DFT results

The (100) facet of CuCsF3 (space group #127) (thickness t = 9.7 Å) was studied in DFT (LDA), where its magnetic moment per atom equals 0.01 μ_B/atom. Within HISS, Y3IrO7 (space group Cmcm) is found to have a magnetic moment per atom of 0.18 μ_B/atom. The (10-10) facet of NiMnSe2 (space group #164) (thickness t = 12.6 Å) was studied in r2SCAN+rVV10, where its magnetic moment per atom equals 1.64 μ_B/atom. The (0001) facet of Hg3Eu (space group #194) (thickness t = 5.0 Å) was studied in DFT (r2SCAN) (remark: not the ground state; doubtful), where its magnetic moment per atom equals 1.87 μ_B/atom.